MgS$_{4}$Y$_{2}$ (No. 36); r²SCAN; m$_{e}$* 0.53 m₀
FeLi$_{2}$O$_{4}$Ti (No. 9); r2SCAN+U; m$_{e}$* 1.70 m₀